Q: What does WC give for manganese nickel antimonide (MnNi₂Sb) [P6₃/mmc, hexagonal]?
A: The near-Fermi-level density of states (DOS, window half-width ≈ 0.2 eV) is 0.611 states/eV per atom, the spin polarisation near the Fermi level is -8.15 % and the largest local magnetic moment (spin contribution) is 3.660 Bohr magnetons.

Task: estimate the SCAN result for chromium sulfide (CrS₂) [Pnnm, orthorhombic] (remark: doubtful).
Answer: near-Fermi-level density of states (DOS, window half-width ≈ 0.2 eV) 0.380 states/eV per atom